* CO adsorption complex on clean Au(111), molecular adsorbate, areal density 0.86 nm⁻²: vdW-DF2 (remark: the same calculation in r2SCAN+rVV10 missed its lab check; the real surface's reconstruction is left out) adsorption energy E$_{ads}$ (negative = exothermic) -0.15 eV
* Si$_{3}$H$_{8}$/RhSi(011) (MnP-type, b < a < c setting, Si-terminated) with 12.6 Si/nm² preadsorbed, surface cell area 1.58 nm²: rev-vdW-DF2 (remark: this method missed its lab check on clean surfaces; the search may have missed a lower arrangement of the layer) E$_{ads}$ (negative if bound) -0.58 eV
* SiH$_{2}$I$_{2}$ on the Si-terminated IrSi(011) surface (axes b < a < c) with a precoverage of 7.6 Si per nm², surface cell area 1.57 nm²: RPBE//rev-vdW-DF2 (remark: the same calculation in rev-vdW-DF2 missed its lab check on clean surfaces) E$_{ads}$ (negative if bound) 0.26 eV
* adsorbed N$_{2}$H$_{4}$ on Me-amd-precovered (2.5 nm⁻²) Rh(111), 1.57 nm² cell, Me-amd: N,N'-dimethylacetamidinate: r2SCAN+rVV10//rev-vdW-DF2 (remark: the same calculation in rev-vdW-DF2 missed its lab check on clean surfaces; the slab's lower magnetic state isn't used) E$_{ads}$ (negative if bound) -1.48 eV